| crystal | space group | system | theory | result |
|---|---|---|---|---|
| AlB3P4 | R3m | Sb substituting for P (site 3 of 4), 1 in 16 | DFT (PBEsol) | ΔE_sub 1.78 eV |
| Fe3Ir13 | Amm2 | neutral vacancy on the Ir sublattice (site 2 of 7), 32-atom supercell | r²SCAN+rVV10 | D(E) averaged from about 0.4 eV below to about 0.4 eV above EF 0.906 states/eV per atom; spin polarisation near the Fermi level 3.63 %; highest spin magnetic moment among all atomic sites 3.260 μB |